DFT results

PBEsol, with HSE06's band energies run on B2AsP [I-42d, tetragonal], carriers: electrons (remark: not converged) finished: mobility of electrons along the unique axis c of a uniaxial crystal = 600 cm²/(V s)